Au2In4Sb (space group I4mm)
functional: OFR2
near-Fermi-level density of states (DOS, window half-width ≈ 0.2 eV): 0.406 states/eV per atom